Crystal & Case & Method & Remark & Energy to remove a neutral SiCl fragment to infinity without any relaxation [eV] \\
\hline
Si(111), with one Cl on each top Si atom & recoil ejection of SiCl from the surface, kick 25° from the outward normal at a random open azimuth to the group SiCl as a whole, which has 3 Si-Si bonds to the surface and whose Si lies 2.06 Å below the highest atom, 1.15 nm² cell at 0 K & HSE06 on r2SCAN geometries & the same calculation in r2SCAN missed its lab check on differences between elements' cohesive energies & 6.22 \\